crystal & space group & theory & η_Q(Cu) & magnitude of the Cu quadrupole coupling constant [MHz] & frequency of the uppermost Cu NQR line [MHz] \\
\hline
Al2Cu4CrTi & P4/mmm & r2SCAN & 0.68 & 2.91 & 1.56 \\